Computed values

At the CCSD(T)//PBE0-D3(BJ) level, the gas-phase reaction TiH(NEt2)3 → Ti(NEt2)2 + HNEt2 (remark: not checked against measurements; the saddle lies below the separated products; the products need a change of spin) shows an activation enthalpy at 298 K (one step) of 204.0 kJ/mol. At the a collision-limit estimate on PBE0-D3(BJ) level, the gas-phase reaction MoCl5(OH) → MoCl5 + OH (remark: not checked against measurements) shows a log10 of an upper bound on the high-pressure rate constant in s⁻¹ (200 °C) of -2.5, a log10 of an upper bound on the high-pressure rate constant in s⁻¹ (300 °C) of 1.0 and a log10 of an upper bound on the high-pressure rate constant in s⁻¹ (400 °C) of 3.5. According to ωB97M-V/SMD//B3LYP-D4, hydrolysis of the Ge–Si bond in the SiGe cluster model Ge(GeH3)(SiH3)(OH)-SiH3 by H2O in aqueous solution (extra explicit H2O: 3, medium: pure water, mechanism: direct with no adduct) (remark: this method missed its lab check; ωB97M-V's barriers for Ge and SiGe are far above those from measured etch rates) has a Gibbs energy barrier at 25 °C (largest rise from the reactants or any minimum reached first) of 165.8 kJ/mol and a log10 of the Eyring rate per bond in s⁻¹ (25 °C, in pure water) of -16.2. According to DFT-PBEsol, w-Al0.67Sc0.33N:In with In at 4.17% of cation sites (zero stress, one Al30Sc16In2N48 special quasirandom structure (SQS)) (remark: not checked against measurements) has a lattice constant a of 3.283 Å and a lattice constant c of 5.014 Å. According to DFT-PBEsol, the band of the umbrella of CH3 bonded to O (3 modes per cell) at the reacting site after the step O-H* + Hf(OMe)4 → O-Hf(OMe)3* + MeOH on hydroxylated α-Al2O3(0001) with a bridging OH density of 15.3 nm⁻² (1.4 nm² per periodic cell) (remark: such values missed their lab check in r2SCAN+rVV10; the product may have lower forms) has a harmonic wavenumber (intensity-weighted mean) of 1393 cm-1. According to DFT-r2SCAN, a Zn atom (bonded to 4 O; 3.91 Å from the defect) at an O vacancy (charge 0; the missing O was bonded to 2 In and 2 Zn; nearest metals Zn at 1.8 Å, In at 1.9 Å, Zn at 2.2 Å, In at 2.5 Å and In at 2.9 Å) in amorphous In-Ga-Zn oxide (In:Ga:Zn = 2:1:2) (remark: such values missed their lab check; a learned potential made the glass; it may ionize in a larger cell) has a quadrupole coupling C_Q of ⁶⁷Zn of -25.0 MHz and a field-gradient asymmetry η of 0.70. According to optB88-vdW//r²SCAN+rVV10, the reaction C6H6N* + H2 → aniline + H* at a full inhibitor layer of aniline (bound by aniline → C6H6N* + ½ H2; 2.0 per nm²) on clean W(110) (in-plane cell area 1.48 nm²) (remark: r2SCAN+rVV10 missed its lab check on layers' densities and losses) has a reaction energy (from the separated reactants to the adsorbed products) of -0.86 eV, a reaction energy (from the separated reactants to the separated products) of 1.66 eV, a reaction energy (from the separated reactants to the separated products, with the surface annealed) of 1.59 eV and a desorption energy of the gaseous product of 2.53 eV. At the harmonic transition-state theory on optB88-vdW//rev-vdW-DF2 level, the reaction Ni(tmeda)Cl2* + AlH(CH3)2* → Ni(tmeda)Cl* + AlH(CH3)2Cl* on Al/Ni-terminated NiAl(110) (tmeda: tetramethylethylenediamine) (remark: the same calculation in rev-vdW-DF2 missed its lab check on barriers; only an estimate, as no saddle converged; further bonds break past the saddle) shows a log10 of the forward rate constant in s⁻¹ (200 °C, per site at unit coverages) of 7.8, a log10 of the forward rate constant in s⁻¹ (300 °C, per site at unit coverages) of 8.4, a log10 of the forward rate constant in s⁻¹ (400 °C, per site at unit coverages) of 8.9 and a log10 of the backward rate constant in s⁻¹ (300 °C, per site at unit coverages) of 3.1.